We ran r²SCAN on a neutral Ti vacancy in Ti2Pd2InSb (space group Fdd2) (24-atom cell) and found that its mean radial shift ⟨Δr⟩ of the defect's first neighbours (negative if inward) is 0.125 Å and its maximum host-atom displacement Δr_max is 0.181 Å.
When neutral antisite indium on the arsenic sublattice (site 1 of 5) in monoclinic In₂Ga₅P₂As₅ (space group No. 8) (periodic cell with 42 atoms) is calculated with r²SCAN, the mean radial shift ⟨Δr⟩ of the defect's first neighbours (negative if inward) is 0.120 Å and the maximum host-atom displacement Δr_max is 0.148 Å.
We ran r²SCAN on a neutral Rb vacancy (4-fold site) in Rb4SeTe (space group R-3m) (24-atom cell) and found that its mean radial shift ⟨Δr⟩ of the defect's first neighbours (negative if inward) is 0.098 Å and its maximum host-atom displacement Δr_max is 0.211 Å.
We ran r²SCAN on a neutral nitrogen-site vacancy (next to 5 Ti and 1 Zr) in monoclinic hafnium zirconium titanium nitride (HfZr₃Ti₄N₄) (space group No. 6) (periodic cell with 24 atoms) and found that its mean radial shift ⟨Δr⟩ of the defect's first neighbours (negative if inward) is 0.072 Å and its maximum host-atom displacement Δr_max is 0.133 Å.
When a neutral gold-site vacancy (site 2 of 4) in monoclinic Au-Cu-Bi compound Au₈Cu₄Bi (space group No. 12) (periodic cell with 26 atoms) is calculated with r²SCAN, the mean radial shift ⟨Δr⟩ of the defect's first neighbours (negative if inward) is -0.069 Å and the maximum host-atom displacement Δr_max is 0.603 Å.
We ran r²SCAN on a neutral zirconium-site vacancy in trigonal hafnium zirconium phosphide (Hf₃ZrP₄) (space group No. 156) (periodic cell with 32 atoms) and found that its mean radial shift ⟨Δr⟩ of the defect's first neighbours (negative if inward) is -0.035 Å and its maximum host-atom displacement Δr_max is 0.111 Å.
We ran r²SCAN on a neutral palladium-site vacancy (next to 4 Cu, 6 Pd and 4 Zn) in tetragonal Pd-Cu-Zn compound Pd₃CuZn₂ (space group No. 123) (periodic cell with 24 atoms) and found that its mean radial shift ⟨Δr⟩ of the defect's first neighbours (negative if inward) is -0.060 Å and its maximum host-atom displacement Δr_max is 0.132 Å.
When neutral antisite tantalum on the aluminum sublattice in tetragonal aluminum titanium tantalum oxide (AlTiTaO₆) (space group No. 102) (periodic cell with 36 atoms) is calculated with r²SCAN, the mean radial shift ⟨Δr⟩ of the defect's first neighbours (negative if inward) is 0.043 Å and the maximum host-atom displacement Δr_max is 0.197 Å.
We ran GGA-PBEsol on a neutral selenium-site vacancy (next to 1 Be) in tetragonal beryllium cadmium mercury selenide (BeCdHg₆Se₈) (space group No. 111) (periodic cell with 32 atoms) (remark: doubtful: the result may have an error that comes from the set-up or the analysis) and found that its mean radial shift ⟨Δr⟩ of the defect's first neighbours (negative if inward) is 0.696 Å.
We ran r²SCAN on a neutral aluminum-site vacancy in hexagonal Ta-Co-Al compound Ta₂CoAl₃ (space group No. 194) (periodic cell with 36 atoms) and found that its mean radial shift ⟨Δr⟩ of the defect's first neighbours (negative if inward) is -0.118 Å and its maximum host-atom displacement Δr_max is 0.179 Å.
When a neutral Sc-on-Al antisite in ScGaAlN3 (space group Cmc21) (24-atom cell) is calculated with r²SCAN, the mean radial shift ⟨Δr⟩ of the defect's first neighbours (negative if inward) is 0.141 Å and the maximum host-atom displacement Δr_max is 0.197 Å.
We ran r²SCAN on a neutral Ir-on-W antisite (site 1 of 3) in W4IrCuAl10 (space group P4/mmm) (32-atom cell) and found that its mean radial shift ⟨Δr⟩ of the defect's first neighbours (negative if inward) is -0.017 Å and its maximum host-atom displacement Δr_max is 0.170 Å.
We ran r²SCAN on neutral antisite gold on the calcium sublattice in cubic Ca-Y-Au compound Ca₃YAu₄ (space group No. 229) (periodic cell with 32 atoms) and found that its mean radial shift ⟨Δr⟩ of the defect's first neighbours (negative if inward) is 0.088 Å and its maximum host-atom displacement Δr_max is 0.212 Å.
We ran r²SCAN on a neutral Mg-on-In antisite in Mg3ZnIn2 (space group P4/mmm) (24-atom cell) and found that its mean radial shift ⟨Δr⟩ of the defect's first neighbours (negative if inward) is 0.000 Å and its maximum host-atom displacement Δr_max is 0.024 Å.
When a neutral Ag-on-La antisite in SrLaAgSe3 (space group C2/m) (36-atom cell) is calculated with GGA-PBEsol, the mean radial shift ⟨Δr⟩ of the defect's first neighbours (negative if inward) is -0.028 Å and the maximum host-atom displacement Δr_max is 0.736 Å.
When a neutral Se vacancy (site 2 of 5) in In7GaTe3Se5 (space group P3m1) (48-atom cell) is calculated with r2SCAN+D3(BJ), the mean radial shift ⟨Δr⟩ of the defect's first neighbours (negative if inward) is -0.386 Å and the maximum host-atom displacement Δr_max is 0.386 Å.